Computed values

an isolated pair of neutral S and Hf atoms, lowest electronic state found, spin-unrestricted by scalar-relativistic MP2 (remark: unlike r2SCAN's) → net unpaired electron count at an internuclear distance of 0.9 Å 0.00
chlorine–antimony neutral-atom pair in isolation, lowest-energy spin-unrestricted solution found by scalar-relativistic r2SCAN → net unpaired electron count at an internuclear distance of 1.2 Å 2, net unpaired electron count at an internuclear distance of 1.3 Å 2, net unpaired electron count at an internuclear distance of 1.4 Å 2, net unpaired electron count at an internuclear distance of 1.5 Å 2, net unpaired electron count at an internuclear distance of 1.6 Å 2, net unpaired electron count at an internuclear distance of 1.8 Å 2
barium–mercury neutral-atom pair in isolation, lowest-energy spin-unrestricted solution found by scalar-relativistic CCSD(T) (remark: unlike r2SCAN's) → net unpaired electron count at an internuclear distance of 2.8 Å 0.00, net unpaired electron count at an internuclear distance of 3 Å 0.00
lithium–silicon neutral-atom pair in isolation, lowest-energy spin-unrestricted solution found by scalar-relativistic PBE0 (remark: unlike r2SCAN's) → net unpaired electron count at an internuclear distance of 1.4 Å 1